Computed values

Calculations on ScGaO3 (space group C2/m) with DFT-PBEsol (remark: doubtful) yield a hole eff. mass (directional harmonic avg.) of 1.341 m_e.

Calculations on Mg2SnSiO6 (space group R3) (+1.2% uniaxial strain parallel to [0001]) with rigid-ion Morse (force field) yield a ΔE vs. the undeformed cell of 1.045 meV/atom and a σ (uniaxial, tension positive) of 2.686 GPa.